PBEsol ΔSCF on r2SCAN geometries run on monoclinic HfO2, complex formed by a S dopant on an O site and an In dopant on a Hf site (SO–InHf), charge +1, on the O site with 3 Hf at 2.04 to 2.14 Å, atom: S with 1 O at 1.71 Å, 1 In at 2.42 Å and 4 Hf at 2.51 to 3.32 Å, part of the defect (remark: such values missed their lab check, which had only other elements) finished: S 2p core-level shift with respect to S_O in the 0 charge state = 2.73 eV